DFT results

trigonal Cd$_{2}$Zn$_{6}$S$_{5}$Se$_{3}$ [P3m1], +0.5% equibiaxial strain in (11-20)
functional: Stillinger-Weber (force field)
volume: 22.2 Å³ per atom

ZnSnO3 [R32]
functional: DFT-PBEsol
volume: 11.4 Å³ per atom